## Sr+Nb co-substituted HfO2 with the tetragonal P42/nmc structure (cation-site fractions: 3.12% Sr, 6.25% Nb), cell and ions relaxed to zero stress, single Hf29Nb2SrO64 SQS cell
DFT (LDA) results
remark: the same calculation in r2SCAN+rVV10 missed its lab check; the tetragonal cell is distorted, and is tetragonal only on average
energy above the polar orthorhombic phase (Pca2_1): 38.5 meV per formula unit